cubic HfRhCuZn intermetallic (F-43m, no. 216), (1 1 0)-oriented surface, slab thickness = 4.4 Å; hybrid DFT (HSE06); calculated VBM–CBM gap: 0.00 eV
Hf3TiS5Se3 (Cm); rVV10; calculated VBM–CBM gap: 0.38 eV